Calculated properties

According to r2SCAN+rVV10, an unsupported (-101) nanosheet comprising 8 cationic layers of m-Hf0.5Zr0.5O2 (P21/c) (Hf and Zr in alternate planes, bare) (remark: not checked against measurements) has a mean metal–ligand bond distance ⟨d⟩ in metal layer 1 numbered from the surface and averaged over the two faces of 2.036 Å, a mean metal–ligand bond distance ⟨d⟩ in metal layer 2 numbered from the surface and averaged over the two faces of 2.132 Å, a mean metal–ligand bond distance ⟨d⟩ in metal layer 3 numbered from the surface and averaged over the two faces of 2.154 Å and a mean metal–ligand bond distance ⟨d⟩ in metal layer 4 numbered from the surface and averaged over the two faces of 2.132 Å.

At the r2SCAN+rVV10 level, a Pca2_1 HfO2 (101) slab in vacuum (8 cation layers) (polar axis c, at -3% biaxial strain, with 1 × (OH⁻ added on the positive face and H⁺ added on the negative face) per 34 Å² cell) (remark: not checked against measurements) shows a mean cation–anion bond length in cation layer 1 (numbered from the positively polarized face) of 2.054 Å, a mean cation–anion bond length in cation layer 2 (numbered from the positively polarized face) of 2.138 Å, a mean cation–anion bond length in cation layer 3 (numbered from the positively polarized face) of 2.119 Å, a mean cation–anion bond length in cation layer 4 (numbered from the positively polarized face) of 2.109 Å, a mean cation–anion bond length in cation layer 5 (numbered from the positively polarized face) of 2.108 Å and a mean cation–anion bond length in cation layer 6 (numbered from the positively polarized face) of 2.109 Å.

At the r2SCAN+rVV10 level, a free-standing ZrO2 slab (parent phase: non-polar orthorhombic Pbcn, orientation: (100), cation layers: 6) (indexed on a 5.0 × 5.6 × 5.2 Å cell, at +1.5% biaxial strain, bare) (remark: not checked against measurements; the Pbcn crystal isn't quite a minimum) shows a mean metal–ligand bond distance ⟨d⟩ in metal layer 1 numbered from the surface and averaged over the two faces of 2.027 Å, a mean metal–ligand bond distance ⟨d⟩ in metal layer 2 numbered from the surface and averaged over the two faces of 2.101 Å and a mean metal–ligand bond distance ⟨d⟩ in metal layer 3 numbered from the surface and averaged over the two faces of 2.100 Å.

According to r2SCAN+rVV10, a freestanding (001)-oriented film of TiO2 in the α-PbO2 structure (Pbcn, 5 cation layers thick) (indexed on a 4.5 × 5.5 × 4.9 Å cell, bare) (remark: not checked against measurements) has a mean metal–ligand bond distance ⟨d⟩ in metal layer 1 numbered from the surface and averaged over the two faces of 1.879 Å, a mean metal–ligand bond distance ⟨d⟩ in metal layer 2 numbered from the surface and averaged over the two faces of 1.939 Å and a mean metal–ligand bond distance ⟨d⟩ in metal layer 3 numbered from the surface and averaged over the two faces of 1.937 Å.